r²SCAN run on Sn₂Ge₃Se₂Te₃ (#160), neutral Ge vacancy (site 3 of 3), 40-atom supercell, elemental reference states finished: defect formation energy = -0.2 eV
HSE06 run on Ba₂Ag₅BiS₆ (#12), Se at the S position (next to 1 Ag, 3 Ba and 2 Bi), 1/18 substitution (remark: doubtful: it includes the strain energy of another functional's geometry) finished: substitution energy = 0.0 eV
PBEsol run on Ba₂Zn₃In₂ (#12), Ga at the Zn position (4-fold site), 1/12 substitution finished: near-Fermi-level density of states (DOS, window half-width ≈ 0.4 eV) = 0.716 states/eV per atom
r2SCAN+SOC run on Y₃N₂ (#166) (remark: doubtful: it includes the strain energy of another functional's geometry) finished: formation energy from the elements = -1.5 eV/atom
BEEF-vdW run on In₃GaTe₁₀ (#8) (remark: doubtful: it includes the strain energy of another functional's geometry) finished: mixing enthalpy with respect to Cmc21 Ga₂Te₅ and Cmc21 In₂Te₅ = 2.734 meV atom⁻¹
PBEsol run on Ag₅PdAl₉ (#146) finished: cell volume per atom = 17 Å³ per atom
r2SCAN+D3(BJ) run on HfZrTaTe2Se4 (Cm) finished: cell volume per atom = 26 Å³ per atom
r²SCAN run on HfWSi₂C₄ (#156), (112̄0) surface, 4.8-Å-thick slab finished: mean NN distance = 1.904 Å, geometric slab thickness excluding atomic radii = 3.634 Å, separation of the closest pair of atoms = 1.779 Å